DFT results

| Formula | Symmetry | Method | Electron effective mass [m_e] |
|---|---|---|---|
| tetragonal BaAgPO4 | P-42c | LDA | 0.52 |
| Rb2PdH6 | Fm-3m | mBJ | 1.11 |
| RbCaH3 | Pm-3m | HSE06 | 0.48 |
| Na4AlGa3O8 | P1 | PBEsol | 0.37 |